Computed values

Calculations on a sheet of HfZrTiSe6 (R3) (1 layer) with PBE+D3(BJ) yield an ionization energy of 5.26 eV.
Calculations on V_W (q = 0) (next to 3 S and 3 Se) in W₂SSe₃ (P3m1, No. 156) (calculated in a cell of 24 atoms) with DFT (PBE) (remark: doubtful) yield a total magnetic moment per cell of 0.376 Bohr magnetons and a highest spin magnetic moment among all atomic sites of 0.088 Bohr magnetons.